Calculated properties

| formula | case | theory | remark | log10 D_eff [cm²/s] (T = 100 °C, E_F = CBM, trapping at q = -1) | log10 D_eff [cm²/s] (T = 200 °C, E_F = CBM, trapping at q = -1) | log10 D_eff [cm²/s] (T = 300 °C, E_F = CBM, trapping at q = -1) | log10 D_eff [cm²/s] (T = 400 °C, E_F = CBM, trapping at q = -1) |
|---|---|---|---|---|---|---|---|
| hydrogen interstitial in low-density a-InGaZnO₄ with a density of 5.24 g cm⁻³ | model 7 (168 atoms/cell) | HSE06 (relaxed in HSE06) + transition-state theory with r2SCAN prefactors | a learned potential made the glass; the activation energy is too high, to judge by measurements | -17.1 | -13.8 | -11.8 | -10.4 |